Simulation summary

Within r2SCAN meta-GGA, MgZn2O3 [#164] is found to have a unit-cell edge length a of 3.008 angstrom, a c-axis lattice parameter of 7.350 angstrom, a ρ of 5.853 g/cm3, a mean nearest-neighbour distance of 2.117 angstrom and a shortest interatomic distance involving Zn of 2.135 angstrom.

PdNi4AlP [P4/mmm] was studied in r2SCAN meta-GGA, where its unit-cell edge length a equals 3.618 angstrom, its c-axis lattice parameter equals 6.356 angstrom, its ρ equals 7.968 g/cm3 and its mean nearest-neighbour distance equals 2.315 angstrom.

LiAgCl2 [I-42d] was studied in r2SCAN meta-GGA, where its unit-cell edge length a equals 5.793 angstrom, its c-axis lattice parameter equals 11.07 angstrom, its ρ equals 3.321 g/cm3 and its mean nearest-neighbour distance equals 2.418 angstrom.

MgCdZnS3 [#8] was studied in r2SCAN meta-GGA, where its unit-cell edge length a equals 13.23 angstrom, its b-axis lattice constant equals 3.973 angstrom, its c-axis lattice parameter equals 5.657 angstrom, its ρ equals 3.683 g/cm3, its mean nearest-neighbour distance equals 2.391 angstrom and its lattice parameter β (conventional cell) equals 115.3 degrees.

MgZn5S5Se [Cm] was studied in r2SCAN meta-GGA, where its unit-cell edge length a equals 16.89 angstrom, its b-axis lattice constant equals 3.875 angstrom, its c-axis lattice parameter equals 7.747 angstrom, its ρ equals 3.972 g/cm3, its mean nearest-neighbour distance equals 2.354 angstrom and its lattice parameter β (conventional cell) equals 103.2 degrees.

Within r2SCAN meta-GGA, B4PAsSb2 [I-42m] (-1.5% biaxial strain in the (001) plane) is found to have a unit-cell edge length a of 4.872 angstrom, a c-axis lattice parameter of 10.05 angstrom, a ρ of 5.466 g/cm3, a mean nearest-neighbour distance of 2.061 angstrom, a shortest Sb–neighbor distance in the first coordination shell of 2.219 angstrom and a longest Sb–neighbour distance in the first coordination sphere of 2.219 angstrom.

CaLaPdZn2 [#44] was studied in r2SCAN meta-GGA, where its unit-cell edge length a equals 4.748 angstrom, its b-axis lattice constant equals 5.009 angstrom, its c-axis lattice parameter equals 9.442 angstrom, its ρ equals 6.155 g/cm3, its mean nearest-neighbour distance equals 2.757 angstrom and its shortest La–neighbor distance in the first coordination shell equals 3.032 angstrom.

K2TaBiO6 [#225] was studied in r2SCAN meta-GGA, where its unit-cell edge length a equals 8.157 angstrom, its ρ equals 6.904 g/cm3 and its mean nearest-neighbour distance equals 2.175 angstrom.